First-principles data

formula & case & method & remark & lower limit of log10 of the uptake rate on Cu(111) over that on SiOCH (250 °C) & upper limit of log10 of the uptake rate on Cu(111) over that on SiOCH (250 °C) \\
\hline
clean Cu(111) vs. methylated amorphous SiO₂ as a proxy for SiOCH, with Si-CH₃ and OH densities of 2.8 and 1.4 nm⁻² & initial uptake of SiH2I2 after the inhibitor butanethiol (100 Pa; a layer with a one-molecule gap in each cell wherever it stays), precursor at 10 Pa & transition-state theory on optB88-vdW//r2SCAN+rVV10 (no better than guessing on published processes) & r2SCAN+rVV10 missed its lab check on sticking probabilities; first steps on ideal surfaces, not a film's selectivity; one patch of a glass that a learned potential made; the limits are for a further step that takes 1 s or no time; the slab may have a lower form; this approach missed its lab check on selectivity & -5.9 & 7.1 \\